crystal & case & functional & computed band gap E_g [eV] \\
\hline
GaSe & freestanding sheet & r2SCAN+SOC & 2.42 \\